Calculated properties

1. La7 O30 Ta3 W4 (space group P-1, no. 2): r²SCAN formation energy -3.24 eV/atom
2. Al3 Au4 Sn1 Sr2 (space group P-4m2, no. 115): r²SCAN (remark: metallic, and in good metals electrons carry most of the heat) bulk over shear modulus 2.77, longitudinal sound speed 3.65 km/s, transverse sound speed 1.80 km/s, mean sound speed 2.02 km/s, Debye temperature 215 K, minimum lattice thermal conductivity 0.51 W/(m K)
3. Lu1 O4 Pu1 (space group P4/mmm, no. 123): r²SCAN formation energy -3.45 eV/atom
4. Ga2 Si1 Sr2 (space group C2/m, no. 12): r²SCAN states at the Fermi level 0.30 per eV per atom